{"compound": "ScNaF₄", "space_group": "R3̄m", "system": "in the unit cell of ScCuF₄", "method": "GGA-PBE", "mean distance to the nearest neighbour [Å]": 2.137, "mean distance from the Na site to its 8 nearest neighbours [Å]": 2.437}